DFT results

r2SCAN+rVV10 run on GaSiS₃ in #162, T/K = 600 finished: frequency below which phonons contribute 50% of κ_L = 43 cm-1, frequency below which phonons contribute 90% of κ_L = 152 cm-1
r²SCAN run on sodalite-type Li₄Be₃(AsO₄)₃Cl, T/K = 600 finished: frequency below which phonons contribute 50% of κ_L = 53 cm-1, frequency below which phonons contribute 90% of κ_L = 104 cm-1
r2SCAN+U run on MnPt3O6 in Cmmm, at 300 K finished: frequency below which phonons contribute 50% of κ_L = 66 cm-1, frequency below which phonons contribute 90% of κ_L = 175 cm-1
r²SCAN run on BiSc(BO₃)₂ in #148, T/K = 300 finished: frequency below which phonons contribute 50% of κ_L = 62 cm-1, frequency below which phonons contribute 90% of κ_L = 254 cm-1
r2SCAN+U run on CrZrSbO₆ in #102, T/K = 300 finished: frequency below which phonons contribute 50% of κ_L = 82 cm-1, frequency below which phonons contribute 90% of κ_L = 213 cm-1
r2SCAN+rVV10 run on CeTeCl in P4/nmm, at 600 K finished: frequency below which phonons contribute 50% of κ_L = 65 cm-1, frequency below which phonons contribute 90% of κ_L = 185 cm-1
r2SCAN+U run on Ba₂MnTaO₆ in #139, T/K = 600 finished: frequency below which phonons contribute 50% of κ_L = 74 cm-1, frequency below which phonons contribute 90% of κ_L = 303 cm-1
r²SCAN run on cubic SnO₂ in #205, T/K = 300 finished: frequency below which phonons contribute 50% of κ_L = 89 cm-1, frequency below which phonons contribute 90% of κ_L = 216 cm-1
r²SCAN run on BaRh(PO₄)₂ in #12, T/K = 600 finished: frequency below which phonons contribute 50% of κ_L = 120 cm-1, frequency below which phonons contribute 90% of κ_L = 433 cm-1
r²SCAN run on Ti₃TaN₄ in #221, T/K = 600 finished: frequency below which phonons contribute 50% of κ_L = 90 cm-1, frequency below which phonons contribute 90% of κ_L = 234 cm-1
r²SCAN run on gamma-orthorhombic B, T/K = 600 finished: frequency below which phonons contribute 50% of κ_L = 171 cm-1, frequency below which phonons contribute 90% of κ_L = 419 cm-1
r2SCAN+U run on La₂FeSbO₇ in #74, T/K = 600 finished: frequency below which phonons contribute 50% of κ_L = 66 cm-1, frequency below which phonons contribute 90% of κ_L = 283 cm-1